| crystal | method | remark | density [g/cm³] |
|---|---|---|---|
| a-Ni88P12 | DFT-r2SCAN | a learned potential made the glass; some cells are partly ordered | 8.55 |